a-B2O3–BaO–Al2O3 (71 mol% B2O3, 20 mol% BaO, 9 mol% Al2O3)
functional: r²SCAN+rVV10
remark: a learned potential made the glass
clamped-ion relative permittivity: 2.36
static dielectric constant: 5.48